DFT results

According to r2SCAN, tetragonal strontium bismuth niobium oxide (Sr2BiNbO6) [#99] has a quadrupole coupling size (Bi) of 357 MHz, a highest NQR line (Bi) of 59.6 MHz, a field gradient Vzz (Nb) of 12.1 ×10²¹ V/m², a field gradient's asymmetry (Nb) of 0.00, a quadrupole coupling size (Nb) of 93.9 MHz and a highest NQR line (Nb) of 15.7 MHz.
At the r2SCAN+rVV10 level, triclinic RbAs2S4 [#2] shows an elastic constant (C44) of 14.2 GPa, an elastic constant (C55) of 20.8 GPa, an elastic constant (C66) of 17.7 GPa, an elastic constant (C14) of -0.1 GPa, an elastic constant (C15) of -8.3 GPa and an elastic constant (C16) of 3.4 GPa.
According to r2SCAN shifted to the HSE06 gap, rhombohedral lithium thorium oxide (Li8ThO6) [#148] has a refractive index at long wavelengths of 1.74, an electronic permittivity of 3.03, a refractive index at 589 nm of 1.77, a birefringence at long wavelengths of 0.040, a birefringence at 589 nm of 0.043 and a Abbe number of 46.
At the r2SCAN+rVV10 level, monoclinic Ca6P2N [#14] shows an electrons per atom (filled shells, P 3p) of 4.9, a band centre from the Fermi level (filled shells, P 3p) of -2.90 eV, an electrons per atom (filled shells, N 2p) of 4.9 and a band centre from the Fermi level (filled shells, N 2p) of -2.74 eV.
At the r2SCAN level, monoclinic intermetallic Nb2Rh5Pt5 [#12] shows a permittivity at 633 nm (ε1) of -2.3 and a permittivity at 633 nm (ε2) of 41.
At the r2SCAN+U level, monoclinic KMnF4·H2O [#15] shows an electron mass (along b) of 8.3 m_e.
According to r2SCAN, TmYO2(CN2) [P3m1] has an electron density of states mass of 0.77 m_e, an effective density of conduction states at 300 K of 1.7e+19 per cm³, a distance to the next conduction band of 1.19 eV, a hole mass of 3.0 m_e, a hole density of states mass of 8.4 m_e and an effective density of valence states at 300 K of 6.1e+20 per cm³.
At the r2SCAN level, hexagonal intermetallic Ti2PtAuAl2 [#187] shows a states at the Fermi level per eV per atom of its element (Ti 3d) of 0.83, a states at the Fermi level per eV per atom of its element (Pt 5d) of 0.20, a states at the Fermi level per eV per atom of its element (Au 5d) of 0.093 and a states at the Fermi level per eV per atom of its element (Al 3p) of 0.21.